r²SCAN+D3(BJ) predicts that Ag1 Cl12 Ta2 in P-1, #2 has a softest optical mode frequency at q = 0 (negative if unstable) of 39.00 1/cm.
MACE-MPA-0 (machine-learned potential) gives C1 Cr2 Ge2 La1 in P4/mmm, #123 a volume per atom of 15.5 Å³ per atom.
PET-OMAD-S (machine-learned potential) predicts that Ca1 Cd1 Cu4 O6 in Pmm2, #25 has a softest optical mode frequency at q = 0 (negative if unstable) of 70.38 1/cm.
r²SCAN+SOC gives MoGaAs in P4/nmm an E_form of -0.27 eV per atom.
DFT (PBEsol) predicts that Cs1 Li1 Mg1 O2 in C2/m, #12 has a softest optical mode frequency at q = 0 (negative if unstable) of 34.65 1/cm.
HSE06+BSE predicts that Ca1 Mg1 Te2 in R-3m, #166 ((0001) in-plane biaxial strain of -1.2%) has a refractive index at 589 nm including excitonic effects of 3.114.
AM05 gives TiNbMoIr in F-43m a volume per atom of 15.4 Å³ per atom.
DFT (PBEsol) gives Eu1 La1 Pd2 Sb2 in P-3m1, #164 an elastic modulus C13 of 46.88 GPa, an elastic modulus C33 of 68.13 GPa, an elastic modulus C44 of 35.39 GPa, a maximum local spin moment of 6.704 Bohr magnetons, a Poisson's ratio (Hill) of 0.328 and a polycrystalline longitudinal elastic wave velocity v_l of 3.655 km s⁻¹.
PET-MAD-S 1.6 (machine-learned potential) gives Hg4 Se3 Te1 in R3m, #160 ((11-20) in-plane biaxial strain of -1.2%) an energy relative to the unstrained structure of 1.748 meV atom⁻¹ and an avg. in-plane stress (+ = tension) of -0.773 GPa.
optB88-vdW gives Cs3 F4 Tl1 in R3m, #160 a calculated min. direct gap of 4.765 eV.
MACE-MPA-0 (machine-learned potential) predicts that In1 O4 Sc1 Zr2 in Cmmm, #65 has an E_form of -2.34 eV per atom.
HSE06 hybrid DFT gives Hf2Ru in P-3m1 a calculated VBM–CBM gap of 0.00 eV.
r²SCAN+D3(BJ) predicts that Al4 Ga4 Se7 Te1 in P3m1, #156 (-2% [11-20] uniaxial strain) has a volume per atom of 25.1 Å³ per atom.
rVV10 gives Cu2 Mg3 O6 Zn1 in Pm, #6 (remark: without LO-TO splitting) a highest-frequency Γ mode without LO–TO splitting of 651 1/cm.
mBJ gives ZnSiN2 in R-3m an average electron effective mass of 0.46 m_0.
PET-OMat-S (machine-learned potential) predicts that Nb1 Ta3 W2 in P4/mmm, #123 (remark: without LO-TO splitting) has a highest-frequency Γ mode without LO–TO splitting of 200 1/cm.